Computed values

Crystal  Symmetry  System  Theory  K$_0$ [GPa]
RuCo$_2$NiSi$_2$  P3m1  -  DFT-LDA  266
Co$_6$HfTiNbSi$_6$  Fmm2  -  PET-OMat-S (machine-learned potential)  187
Pd8AgAu  P2/m  on the lattice of Cu8AgAu  DFT (PBEsol)  435
HfTiPd$_2$Ge$_4$  P4mm  -  HISS  136
Rh2CuAl3  P4/mmm  -  r2SCAN meta-GGA  184
VPt$_3$  P6$_3$/mmc  -  r2SCAN meta-GGA  260
Hf$_2$S$_3$Te  P3m1  -  rev-vdW-DF2  37
SrCaSe4  P4/nbm  -  DFT (PBEsol)  50
Ca$_6$SO$_2$F$_6$  P$\bar{3}$1m  -  rVV10  83
tetragonal Sn4SSeTe2  P4/mmm  -  SevenNet-l3i5 (machine-learned potential)  43
Y$_2$ScIrAl$_3$Sn$_2$  Amm2  -  SevenNet-0 (machine-learned potential)  69
YbTaO$_4$ (ytterbium tantalate)  I4$_1$/amd  -  r2SCAN meta-GGA  152